{"compound": "CaHfF6", "space_group": "Fm-3m", "method": "HSE", "calculated direct band gap [eV]": 9.53, "calculated energy gap including spin-orbit interaction [eV]": 9.52}
{"compound": "Zr2Se3", "space_group": "C2/m", "method": "r2SCAN+rVV10", "degree of current spin polarization (negative when minority-spin dominated) [%]": 0.00, "root mean square Fermi velocity [10⁵ m/s]": 5.07, "minimum directional plasma frequency [eV]": 2.97, "ρλ [10⁻¹⁶ Ω m²]": 18.6, "resistivity × electron MFP, best axis [10⁻¹⁶ Ω m²]": 16.2, "highest ρλ among the transport axes [10⁻¹⁶ Ω m²]": 25.6}
{"compound": "BiRuTe", "space_group": "P21/c", "system": "temperature: 600, bands: hse06, carriers: electrons, doping: 19", "method": "perturbation theory (r2SCAN)", "high-frequency dielectric constant used as input to AMSET": 25.3}
{"compound": "Cs2Te3", "space_group": "Cmc21", "method": "G0W0 with spin-orbit coupling", "calculated VBM–CBM gap [eV]": 1.36}
{"compound": "WNi2", "space_group": "Immm", "method": "r2SCAN, from the Fermi surface", "average Drude plasma frequency [eV]": 5.33}
{"compound": "gray As", "system": "gap: HSE06, wavelength: 248, period: 100, width: 30, height: 150", "method": "r2SCAN, with independent particles", "index of refraction of the film at 248 nm": 1.06, "extinction coefficient k of the film at 248 nm": 2.71}
{"compound": "In3GaBi4(211)", "space_group": "P-43m", "method": "r2SCAN+rVV10", "specific surface energy [J/m²]": 0.49}
{"compound": "Nd2IrAg(20-1)", "space_group": "P21/m", "method": "r²SCAN", "electron work function [eV]": 2.97}
{"compound": "BaCa2MgSi2O8", "space_group": "P-3", "method": "ensemble Monte Carlo (on r2SCAN's valleys corrected by HSE06)", "percentage fall in electron velocity from its maximum on doubling the field [%]": 46, "maximum electron drift velocity [10⁷ cm/s]": 1.59, "field required for 90% of maximum electron velocity [kV/cm]": 460, "MC-simulated electron mobility μn along the applied field [cm2/V·s]": 64, "electric field at peak electron drift velocity [kV/cm]": 620, "mean electron energy ⟨E⟩ (F = 300 kV/cm) [eV]": 0.068}
{"compound": "LiIn2PS2", "space_group": "I-4m2", "method": "r2SCAN+rVV10", "ΔEf [eV atom⁻¹]": -0.85}
{"compound": "Zn2MnPd2O8", "space_group": "C2/m", "method": "HSE06, on the structure from r2SCAN", "electronic part of the relative permittivity (εel)": 6.33}
{"compound": "CaNb4VO12", "space_group": "P1", "method": "Boltzmann equation in r2SCAN+U", "remark": "without scattering by spins", "κL,max/κL,min at 300 K from the r²SCAN+U phonon BTE": 1.52, "lattice thermal conductivity along the least conductive direction at 300 K (BTE, r2SCAN+U) [W m⁻¹ K⁻¹]": 2.74, "directionally averaged κL at 300 K (BTE, r2SCAN+U) [W m⁻¹ K⁻¹]": 3.50}
{"compound": "M-type LuTaO4", "space_group": "C2/c", "method": "Boltzmann equation in r2SCAN", "r2SCAN BTE coherent share of κ_lat at 300 K [%]": 6.81, "r2SCAN anisotropy ratio (max/min) of the lattice thermal conductivity κL at 300 K": 1.6, "lattice thermal conductivity along the least conductive direction at 300 K (r2SCAN) [W m⁻¹ K⁻¹]": 4.25, "average frequency-normalised phonon broadening at 300 K at the r2SCAN level [%]": 2.3, "isotropic average of the lattice thermal conductivity tensor at 300 K (Boltzmann transport, r2SCAN meta-GGA) [W m⁻¹ K⁻¹]": 5.76}
{"compound": "NiRh2Te2", "space_group": "Ibam", "method": "r²SCAN", "V/N [Å³ per atom]": 17.4}
{"compound": "cristobalite-type BAsO4", "method": "r2SCAN+rVV10", "calculated VBM–CBM gap [eV]": 5.49}
{"compound": "In3Se2S2", "space_group": "R-3m", "method": "r2SCAN+rVV10", "net magnetization [μ_B/atom]": 0.00}